First-principles data

LaRu3Pb2 (P6/mmm)
functional: DFT-r2SCAN
density of states within about 0.2 eV of the Fermi level: 0.891 states/eV per atom
spin polarisation near the Fermi level: -48.99 %
largest spin moment on one atom: 0.781 μB

RuPd2Ni3Si3 (ruthenium palladium nickel silicide) (Amm2)
functional: DFT-PBE
density of states within about 0.2 eV of the Fermi level: 0.463 states/eV per atom